r²SCAN predicts that P on the Ru site at the coincidence interface between RuAl(110) and Ti-terminated TiN(111) (areal solute density 1/1.64 nm⁻², commensurate 13:21 surface cells, θ = 11.3°, ε(TiN) = 1.7%, -1.2%) (remark: this method missed its lab check; an idealized interface, with no sites tried inside the TiN; a lower, rearranged form isn't counted; the conductor would break within itself first) has a change in Griffith work of interfacial separation per solute atom (Rice-Wang, negative if embrittling), solute on the RuAl fracture surface of -1.35 eV and a ΔW_sep (solute on the RuAl fracture surface) of -0.13 J/m². GGA-PBEsol gives interstitial H at the (110) twin boundary in MnP-type NiSi (one solute atom per 0.68 nm²) (remark: not checked against measurements; the fracture surfaces are metastable) a solute-induced change in the work of separation per solute atom in the Rice-Wang model, lowest-energy site on either fracture surface (negative = embrittling) of -1.24 eV. GGA-PBEsol predicts that Al at a Σ = 5 (001) twist boundary in bcc Mo (area per solute atom of 0.99 nm²) (remark: only its sign in r2SCAN was checked against measurements) has a change in Griffith work of interfacial separation per solute atom (Rice-Wang, negative if embrittling), solute kept at the site where cleavage finds it of -0.87 eV. GGA-PBEsol gives Cl-doped Σ7 (321)[-111] symmetric tilt grain boundary in fcc Ir (area per solute atom of 0.83 nm²) (remark: only its sign in r2SCAN was checked against measurements) a change in Griffith work of interfacial separation per solute atom (Rice-Wang, negative if embrittling), solute kept at the site where cleavage finds it of -3.34 eV. r²SCAN predicts that nitrogen at the coincidence interface joining Ru(0001) to bcc Ta(110) (areal solute density 1/0.76 nm⁻², commensurate 6:5 surface cells, θ = 19.5°, ε(Ta) = 0.2%, -1.8%) (remark: this method missed its lab check; an idealized interface, with no sites tried inside the Ta; the conductor would break within itself first) has a ΔW_sep per solute atom (Rice-Wang), solute on the Ru fracture surface, negative for embrittlement of 0.72 eV and a solute-induced change in work of separation, with the solute on the Ru side after fracture of 0.15 J/m². r²SCAN gives B at the Cu/TiN coincidence phase boundary with (111) planes facing each other and N-terminated TiN (areal solute density 1/0.66 nm⁻², commensurate 4:3 surface cells, θ = 30°, ε(TiN) = -2.4%, -2.4%) (remark: this method missed its lab check; an idealized interface, with no sites tried inside the TiN) a ΔW_sep per solute atom (Rice-Wang), solute on the Cu fracture surface, negative for embrittlement of 1.14 eV and a solute-induced change in work of separation, with the solute on the Cu side after fracture of 0.27 J/m². r²SCAN predicts that N_i at the Σ5 (310)[001] STGB of CsCl-type RhAl (area per solute atom of 0.84 nm²) (remark: not checked against measurements) has a solute-induced change in the work of separation per solute atom in the Rice-Wang model, lowest-energy site on either fracture surface (negative = embrittling) of -0.40 eV, a ΔW_sep (solute at its lowest-energy fracture-surface site) of -0.08 J/m² and a ΔE_seg,surf vs interstitial site in bulk RhAl, most stable site on either fracture surface, negative if bound of -3.15 eV. RPBE predicts that Cl at the coincidence interface of Cu(111) with Ta-terminated trigonal Ta2N(0001) (one solute atom per 0.72 nm², matched at 13:9 surface cells, rotated by 13.9°, Ta2N strained by -1.2% and -1.2%) (remark: the same calculation in r2SCAN missed its lab check; an idealized interface, with no sites tried inside the Ta2N; the conductor would break within itself first) has a change in Griffith work of interfacial separation per solute atom (Rice-Wang, negative if embrittling), solute on the Ta2N fracture surface of -4.35 eV. RPBE predicts that Ag impurity in the Σ27 (115)/[1-10] symmetrical tilt grain boundary of fcc Cu (area per solute atom of 1.00 nm²) (remark: only its sign in r2SCAN was checked against measurements) has a solute-induced change in the work of separation per solute atom in the Rice-Wang model, lowest-energy site on either fracture surface (negative = embrittling) of -0.27 eV. r²SCAN predicts that Nb segregant at the coincidence interface between Mo(110) and β-Si3N4(0001) (areal solute density 1/1.05 nm⁻², commensurate 15:2 surface cells, θ = 19.5°, ε(Si3N4) = 3.6%, 1.5%) (remark: this method missed its lab check; an idealized interface, with no sites tried inside the Si3N4) has a ΔW_sep per solute atom (Rice-Wang), solute on the Mo fracture surface, negative for embrittlement of 0.42 eV and a solute-induced change in work of separation, with the solute on the Mo side after fracture of 0.06 J/m². GGA-PBEsol gives Sb substituting for Si at the coincidence interface of tetragonal MoSi2(110) with Ti-terminated TiN(111) (one solute atom per 0.71 nm², matched at 4:9 surface cells, rotated by 0.1°, TiN strained by 0.9% and 0.6%) (remark: the same calculation in r2SCAN missed its lab check; an idealized interface, with no sites tried inside the TiN; the conductor would break within itself first) a change in Griffith work of interfacial separation per solute atom (Rice-Wang, negative if embrittling), solute on the TiN fracture surface of -2.00 eV. RPBE gives Si substituting for Al at the (211) twin boundary in θ-CuAl2 (one solute atom per 0.74 nm²) (remark: not checked against measurements) a solute-induced change in the work of separation per solute atom in the Rice-Wang model, lowest-energy site on either fracture surface (negative = embrittling) of -0.07 eV. r²SCAN predicts that F in an interstitial site at the commensurate NiAl(110)/TaN(0001) interface, TaN in the WC-type structure with Ta termination (areal solute density 1/1.51 nm⁻², commensurate 13:20 surface cells, θ = 16.1°, ε(TaN) = 1.5%, -0.6%) (remark: this method missed its lab check; an idealized interface, with no sites tried inside the TaN; the host has moments that may be an artifact; the conductor would break within itself first) has a change in Griffith work of interfacial separation per solute atom (Rice-Wang, negative if embrittling), solute on the NiAl fracture surface of -2.35 eV and a ΔW_sep (solute on the NiAl fracture surface) of -0.25 J/m². r²SCAN predicts that S at the coincidence interface of Rh(111) with N-terminated WC-type TaN(0001) (one solute atom per 1.00 nm², matched at 16:13 surface cells, rotated by 13.9°, TaN strained by 1.5% and 1.5%) (remark: this method missed its lab check; an idealized interface, with no sites tried inside the TaN; the fracture surfaces are metastable; the host has moments that may be an artifact) has a change in Griffith work of interfacial separation per solute atom (Rice-Wang, negative if embrittling), solute on the TaN fracture surface of -1.07 eV and a ΔW_sep (solute on the TaN fracture surface) of -0.17 J/m². GGA-PBEsol predicts that interstitial H in the Σ5 (210)[001] symmetric tilt GB of CaF2-structured NiSi2 (area per solute atom of 1.30 nm²) (remark: not checked against measurements; the cut leaves faces that lie above the crystal's plain ones) has a solute-induced change in the work of separation per solute atom in the Rice-Wang model, lowest-energy site on either fracture surface (negative = embrittling) of -0.70 eV. GGA-PBEsol gives Ti at the Σ3 symmetric tilt boundary with (112) boundary plane and [1-10] tilt axis in fcc Rh (area per solute atom of 0.71 nm²) (remark: only its sign in r2SCAN was checked against measurements) a solute-induced change in the work of separation per solute atom in the Rice-Wang model, lowest-energy site on either fracture surface (negative = embrittling) of -0.33 eV.